First-principles data

At the ωB97M-V/SMD//B3LYP-D4 level, the aqueous cleavage of the Ga-O bond of Ga(OH)2(H2O)-OSn(OH)3 (a cluster model of an oxide of In, Ga, Zn or Sn, such as IGZO or ITO) by HF (3 further explicit waters, etchant at 1 mol/L, a path on which the metal first binds the new group) (remark: this method missed its lab check; the change with temperature is unreliable; the metal has fewer neighbors than in many solids, so may react far more easily than its film; the metal may hold too few waters; ωB97M-V's barriers on metals are below measured ones; forms with a further bridge, which can be much lower, were left out) shows a ΔG‡ at 80 °C (maximum rise in G from the reactants or any prior minimum) of 50.0 kJ mol⁻¹ and a log10 of the pseudo-first-order Eyring rate constant per bond in s⁻¹ at 80 °C and 1 mol/L etchant of 5.5.
At the ωB97M-V/SMD//B3LYP-D4 level, the aqueous cleavage of the Si-O bond of SiH-O at a corner of the cage Si4O6, whose other corners bear H (a cluster model of hydrogen silsesquioxane) by HF2⁻ (3 further explicit waters, etchant at 1 mol/L, associative path) (remark: this method missed its lab check; the change with temperature is unreliable; rough, as its top isn't a saddle) shows a ΔG‡ at 80 °C (maximum rise in G from the reactants or any prior minimum) of 42.8 kJ mol⁻¹ and a log10 of the pseudo-first-order Eyring rate constant per bond in s⁻¹ at 80 °C and 1 mol/L etchant of 6.5.
At the ωB97M-V/SMD//B3LYP-D4 level, the SiON wet-etch step in which F⁻ cleaves the Si-N bond of the model cluster Si(OSiH$_{3}$)$_{2}$(OH)-NHSiH$_{3}$ in water (3 further explicit waters, etchant at 1 mol/L, associative path) (remark: this method missed its lab check; the change with temperature is unreliable; ωB97M-V's Si-N barriers are far below those from measured etch rates) shows a ΔG‡ at 80 °C (maximum rise in G from the reactants or any prior minimum) of 78.9 kJ mol⁻¹ and a log10 of the pseudo-first-order Eyring rate constant per bond in s⁻¹ at 80 °C and 1 mol/L etchant of 1.2.
At the ωB97M-V/SMD//B3LYP-D4 level, the breaking of the Hf-O bond in a cluster model of HfO$_{2}$, Hf(OH)$_{3}$-OHf(OH)$_{3}$, on reaction with OH⁻ in the aqueous phase (2 further explicit waters, etchant at 1 mol/L, hydrolysis) (remark: this method missed its lab check; the change with temperature is unreliable; the metal has fewer neighbors than in many solids, so may react far more easily than its film; the metal may hold too few waters; ωB97M-V's barriers on metals are below measured ones; forms with a further bridge, which can be much lower, were left out) shows a ΔG‡ at 80 °C (maximum rise in G from the reactants or any prior minimum) of 58.6 kJ mol⁻¹ and a log10 of the pseudo-first-order Eyring rate constant per bond in s⁻¹ at 80 °C and 1 mol/L etchant of 4.2.
According to ωB97M-V/SMD//B3LYP-D4, the aqueous cleavage of the Sb-O bond of Sb(OH)2-OSb(OH)2 (a cluster model of the native oxide of a III-V compound of Sb) by water (3 further explicit waters, in pure water, associative path) (remark: this method missed its lab check; the change with temperature is unreliable) has a ΔG‡ at 80 °C (maximum rise in G from the reactants or any prior minimum) of 89.0 kJ mol⁻¹, a log10 k (Eyring, per bond, k in s⁻¹, 80 °C, pure water) of -0.3, a ΔG‡ at 160 °C (maximum rise in G from the reactants or any prior minimum) of 104.6 kJ mol⁻¹ and a log10 k (Eyring, per bond, k in s⁻¹, 160 °C, pure water) of 0.3.
According to ωB97M-V/SMD//B3LYP-D4, Ge–Ge oxidation in Ge(GeH$_{3}$)$_{2}$(OH)–GeH$_{3}$ (Ge cluster model) by CH3CO3H(aq) (3 further explicit waters, etchant at 1 mol/L, one-step oxidation) (remark: this method missed its lab check; the change with temperature is unreliable; B3LYP-D4 and ωB97M-V disagree, so the saddle may be misplaced; probably too high, as this functional overestimates saddles with a long O-O bond; ωB97M-V's barriers for Ge and SiGe are far above those from measured etch rates) has a ΔG‡ at 80 °C (maximum rise in G from the reactants or any prior minimum) of 142.5 kJ mol⁻¹ and a log10 of the pseudo-first-order Eyring rate constant per bond in s⁻¹ at 80 °C and 1 mol/L etchant of -8.2.
At the ωB97M-V/SMD//B3LYP-D4 level, H$_{3}$PO$_{4}$-induced Ga–O cleavage of Ga(OH)$_{2}$(H$_{2}$O)–OZn(OH)(H$_{2}$O)$_{2}$ in the aqueous phase (cluster representing an oxide of In, Ga, Zn or Sn, such as IGZO or ITO) (3 further explicit waters, etchant at 1 mol/L, a path on which the metal first binds the new group) (remark: this method missed its lab check; the change with temperature is unreliable; the metal has fewer neighbors than in many solids, so may react far more easily than its film; the metal may hold too few waters; ωB97M-V's barriers on metals are below measured ones; forms with a further bridge, which can be much lower, were left out) shows a ΔG‡ at 80 °C (maximum rise in G from the reactants or any prior minimum) of 45.4 kJ mol⁻¹, a log10 of the pseudo-first-order Eyring rate constant per bond in s⁻¹ at 80 °C and 1 mol/L etchant of 6.1, a ΔG‡ at 160 °C (maximum rise in G from the reactants or any prior minimum) of 46.0 kJ mol⁻¹ and a log10 of the pseudo-first-order Eyring rate constant per bond in s⁻¹ at 160 °C and 1 mol/L etchant of 7.4.
According to ωB97M-V/SMD//B3LYP-D4, the breaking of the Hf-O bond in a cluster model of HfO$_{2}$, Hf(OH)$_{3}$-OHf(OH)$_{3}$, on reaction with HF$_{2}$⁻ in the aqueous phase (2 further explicit waters, etchant at 1 mol/L, a path on which the metal first binds the new group) (remark: this method missed its lab check; the change with temperature is unreliable; the metal has fewer neighbors than in many solids, so may react far more easily than its film; the metal may hold too few waters; ωB97M-V's barriers on metals are below measured ones; forms with a further bridge, which can be much lower, were left out) has a ΔG‡ at 80 °C (maximum rise in G from the reactants or any prior minimum) of 63.9 kJ mol⁻¹ and a log10 of the pseudo-first-order Eyring rate constant per bond in s⁻¹ at 80 °C and 1 mol/L etchant of 3.4.
At the ωB97M-V/SMD//B3LYP-D4 level, the aqueous cleavage of the Ti-N bond of Ti(OOH)(OH)2-NHTi(OH)3 (a cluster model of titanium nitride in peroxide) by HF with H3O⁺ (3 further explicit waters, etchant at 1 mol/L, its parts already together, a path on which the metal first binds the new group) (remark: this method missed its lab check; the change with temperature is unreliable; rough, as its top isn't a saddle; the metal has fewer neighbors than in many solids, so may react far more easily than its film; the metal may hold too few waters; ωB97M-V's barriers on metals are below measured ones; forms with a further bridge, which can be much lower, were left out) shows a ΔG‡ at 80 °C (maximum rise in G from the reactants or any prior minimum) of 28.2 kJ mol⁻¹ and a base-10 logarithm of the per-bond Eyring rate in s⁻¹ at 80 °C and a pre-associated etchant concentration of 1 mol L⁻¹ of 8.7.
At the ωB97M-V/SMD//B3LYP-D4 level, the aqueous cleavage of the Si-O bond of SiF3-OSi(OH)3 (a cluster model of SiO2) by HF with HCl (3 further explicit waters, etchant at 1 mol/L, its parts already together, associative path) (remark: this method missed its lab check; the change with temperature is unreliable) shows a ΔG‡ at 80 °C (maximum rise in G from the reactants or any prior minimum) of 39.6 kJ mol⁻¹ and a base-10 logarithm of the per-bond Eyring rate in s⁻¹ at 80 °C and a pre-associated etchant concentration of 1 mol L⁻¹ of 7.0.
At the ωB97M-V/SMD//B3LYP-D4 level, the aqueous cleavage of the Si-O bond of C6H18O3Si3 (SMILES C[Si]1(C)O[Si](C)(C)[O:2][Si:1](C)(C)O1, between its mapped atoms) by water (3 further explicit waters, in pure water, direct path with no adduct) (remark: this method missed its lab check; the change with temperature is unreliable) shows a ΔG‡ at 80 °C (maximum rise in G from the reactants or any prior minimum) of 153.6 kJ mol⁻¹, a log10 k (Eyring, per bond, k in s⁻¹, 80 °C, pure water) of -9.8, a ΔG‡ at 160 °C (maximum rise in G from the reactants or any prior minimum) of 169.9 kJ mol⁻¹ and a log10 k (Eyring, per bond, k in s⁻¹, 160 °C, pure water) of -7.5.
According to ωB97M-V/SMD//B3LYP-D4, the aqueous oxidation of the Ge-Ge bond of GeH2(GeH3)-GeH3 (a cluster model of germanium) by Cl2 (3 further explicit waters, etchant at 1 mol/L, one-step oxidation) (remark: this method missed its lab check; the change with temperature is unreliable; ωB97M-V's barriers for Ge and SiGe are far above those from measured etch rates) has a ΔG‡ at 80 °C (maximum rise in G from the reactants or any prior minimum) of 113.0 kJ mol⁻¹ and a log10 of the pseudo-first-order Eyring rate constant per bond in s⁻¹ at 80 °C and 1 mol/L etchant of -3.9.